Simulation summary

[DFT-r2SCAN] Sr2Au2In (P4/mbm): field gradient Vzz (Au) = 26.3 ×10²¹ V/m², field gradient's asymmetry (Au) = 0.38
[HSE06 + SOC] β-hafnium nitride iodide: undoped conductivity over relaxation time (600 K) = 2.5e-05 ×10¹⁸ per Ω m s
[DFT-HSE06] diamond cubic Si (Fd-3m), Bi on Si's site next to Pt on Si's site: transition level above valence band (0/-1) = 0.86 eV, transition level below conduction band (0/-1) = 0.29 eV
[DFT-r2SCAN] BaCaAuSi3 (Fmmm): field gradient Vzz (Au) = 40.9 ×10²¹ V/m², field gradient's asymmetry (Au) = 0.08, quadrupole coupling size (Au) = 540 MHz, highest NQR line (Au) = 270 MHz
[DFT-r2SCAN] Ca2Au6Ge (Fm-3m), 197Au nuclear gamma resonance (NGR) spectrum: quadrupole splitting (Au) = -1.55 mm/s, field gradient Vzz (Au) = -14.6 ×10²¹ V/m², field gradient's asymmetry (Au) = 0.00
[r²SCAN+rVV10] K3Ce3TiS8 (R-3m): electrons per atom (filled shells, Ce 4f) = 1.2, band centre from the Fermi level (filled shells, Ce 4f) = -0.38 eV
[r²SCAN with HSE06 band edges] β-Si3N4 (P63/m), Er on Si's site, in the growth that favours it most: formation energy with Fermi level in mid gap = 2.84 eV
[HSE06 + SOC] Zn4InGaO7 (P6_3/mmc), conduction-band electrons: highest power factor over relaxation time (300 K) = 2.0 ×10¹⁰ W/(m K² s), highest power factor over relaxation time (600 K) = 5.6 ×10¹⁰ W/(m K² s), highest power factor over relaxation time (900 K) = 9.8 ×10¹⁰ W/(m K² s)
[HSE06 + SOC] Lu2Ge2O7 (lutetium pyrogermanate) (C2/m), p-type conduction: highest power factor over relaxation time (300 K) = 13 ×10¹⁰ W/(m K² s), highest power factor over relaxation time (600 K) = 21 ×10¹⁰ W/(m K² s), highest power factor over relaxation time (900 K) = 23 ×10¹⁰ W/(m K² s)
[DFT-r2SCAN] RbKBiF6 (P-31c): volume = 21.7 Å³/atom
[DFT-r2SCAN] SrIr2O6 (P-31m): quadrupole coupling size (Ir) = 117 MHz, highest NQR line (Ir) = 63.0 MHz
[DFT-r2SCAN] Ti6Ir7Al16 (Fm-3m): lowest plasmon = 19.41 eV
[HSE06 + SOC] half-Heusler VCoSn: undoped carriers of each sign (600 K) = 2.3e+15 per cm³, undoped carriers of each sign (900 K) = 3.4e+17 per cm³
[r²SCAN + SOC] CoRhSi (P4/nmm): orbital moments (spins along [0 1 −0.59], Co) = 0.064 μB, orbital moments (spins along [0 1 −0.59], Rh) = 0.009 μB, orbital moments (spins along a, Rh) = 0.009 μB
[r²SCAN with HSE06 band edges] Ho deposited on AlGaAs2 (110) (remark: this method failed a lab check: a barrier's change between two contacts on one III–V crystal; this method failed a lab check: a barrier's change between two nitrides or other such compounds on Si or Ge; 4f levels left out): electron barrier = 0.55 eV, hole barrier = 1.19 eV
[r²SCAN with HSE06 band edges] BaAu2O4 (I4_1/a), Y substitutional on Ba (Y(Ba)), Δμ from equilibrium with the host's decomposition products (remark: further charges may be stable): formation energy with Fermi level in mid gap = 1.61 eV
[r²SCAN+rVV10 and r²SCAN] Ga2Te3 (gallium(III) telluride) (Cc): hole polaron mass = 0.34 m_e
[DFT-r2SCAN] Cr2NiIr (P4/mmm): field gradient Vzz (Ir) = -0.05 ×10²¹ V/m², field gradient's asymmetry (Ir) = 0.00, quadrupole coupling size (Ir) = 1.07 MHz, highest NQR line (Ir) = 0.535 MHz
[r²SCAN+rVV10 shifted to the HSE06 gap] K2NpI2Cl4 (C2/m): refractive index at long wavelengths = 1.82, electronic permittivity = 3.32, refractive index at 589 nm = 1.88, birefringence at long wavelengths = 0.104, birefringence at 589 nm = 0.139, Abbe number = 15
[DFT-HSE06] rhombohedral LAO, vacancy on the Al sublattice (V(Al)) (remark: the host may rearrange around v_Al(+2); a lower state of v_Al(+2) may be missing; shallow levels aren't counted): highest stable charge = 2 e
[r²SCAN + SOC] RbCrIO6 (C2): orbital moments (spins along [0.39 0.10 1], Cr) = -0.029 μB, orbital moments (spins along [−0.03 1 −0.18], Cr) = -0.028 μB
[r²SCAN with HSE06 band edges] rock-salt CaO (Fm-3m), interstitial Ca, in the growth that favours it most (remark: further charges may be stable): formation energy with Fermi level at valence band top (charge +2) = -1.42 eV
[r²SCAN + SOC] SrMo(BO3)2 (R-3): orbital moments (spins along c, Mo) = -0.052 μB, orbital moments (spins along a, Mo) = -0.125 μB
[r²SCAN+U+rVV10] Fe(O2)F2 (P-1): magnetic moment = 0.00 μB/atom
[r²SCAN + SOC] VMn4Ga (C2/m): orbital moments (spins along [0.03 0 1], Ga) = -0.002 μB, orbital moments (spins along b, Ga) = -0.001 μB
[DFT-r2SCAN] TiTaVIr (Pmmm): field gradient's asymmetry (Ta) = 0.03
[r²SCAN+rVV10] BaAu2SnSe4 (Ama2): field gradient Vzz (Au) = -29.9 ×10²¹ V/m², field gradient's asymmetry (Au) = 0.66
[DFT-r2SCAN] ZrPtAu (I4mm), 197Au Mössbauer spectrum: quadrupole splitting (Au) = -1.61 mm/s, field gradient Vzz (Au) = -15.2 ×10²¹ V/m², field gradient's asymmetry (Au) = 0.00
[r²SCAN+rVV10] Cs2OsI2Cl4 (I4/mmm), 189Os nuclear gamma resonance (NGR) spectrum: quadrupole coupling (Os) = 24.02 mm/s, field gradient Vzz (Os) = 33.7 ×10²¹ V/m², field gradient's asymmetry (Os) = 0.17
[r²SCAN + SOC] Zn3Ta2O8 (C2/c), p-type conduction (remark: The holes are so heavy that they may hop rather than move in bands, which the calculation assumes): highest power factor over relaxation time (600 K) = 20 ×10¹⁰ W/(m K² s), highest power factor over relaxation time (900 K) = 21 ×10¹⁰ W/(m K² s)
[DFT-r2SCAN] Sr6Pt2Ag (P-31m): field gradient Vzz (Pt) = 0.66 ×10²¹ V/m², field gradient's asymmetry (Pt) = 0.00
[r²SCAN+rVV10] GaSb (110) (F-43m) on top of Cu2O (110) (Pn-3m): interface dipole = 0.26 eV